DFT results

W$_{2}$MoN$_{3}$ (space group No. 38), -1.5% biaxial strain in the (010) plane; MACE-MPA-0 (machine-learned potential); energy relative to the unstrained cell 12.00 meV/atom; mean in-plane stress, positive in tension -13.20 GPa
Li$_{2}$CoMn$_{3}$O$_{8}$ (space group No. 166); LDA; net magnetic moment 0.57 μB/atom
W$_{4}$SSe$_{7}$ (space group No. 6); HSE06@PBE (remark: doubtful: the k-points may have missed a band edge, or a crossing of bands); calculated band gap 1.27 eV
HfSnS$_{2}$Se$_{2}$, atomically thin sheet, +1% uniaxial strain along a shortest lattice vector; HSEsol; calculated band gap 0.29 eV